LiRhSe₂ (space group P3̄m1, no. 164)
functional: N12
Debye temperature from elastic constants: 300.8 K

BaIrGa2 (space group R-3m)
functional: DFT (PBEsol)
Debye temperature from elastic constants: 220.8 K

MoIr₄Rh₂Ga (space group P4/mmm, no. 123)
functional: r2SCAN meta-GGA
Debye temperature from elastic constants: 436.9 K

MoAl3Cu2 (space group Imm2)
functional: PET-OMat-S (machine-learned potential)
Debye temperature from elastic constants: 421.0 K

Pt₅Ge (space group C2/m, no. 12)
functional: DFT (PBEsol)
Debye temperature from elastic constants: 236.6 K

CsKO (space group C2/m, no. 12)
functional: DFT (PBEsol)
Debye temperature from elastic constants: 106.6 K

Zr3Pt3Zn2Ga (space group Amm2)
functional: PET-MAD-S 1.6 (machine-learned potential)
Debye temperature from elastic constants: 288.2 K

KLi2AcBi2 (space group P-3m1)
functional: DFT (PBEsol)
Debye temperature from elastic constants: 184.7 K

Nb₂Cr₃C₂ (space group C2/m, no. 12)
functional: r2SCAN meta-GGA
Debye temperature from elastic constants: 634.4 K

Ba₆MoWO₁₂ (space group R3̄, no. 148)
functional: DFT (PBEsol)
Debye temperature from elastic constants: 250.5 K

IrCo₂Al₄ (space group Cmmm, no. 65)
functional: DFT (PBEsol)
Debye temperature from elastic constants: 497.8 K

La₅Si₂O₁₂ (space group C2/m, no. 12)
functional: DFT (PBEsol)
Debye temperature from elastic constants: 426.2 K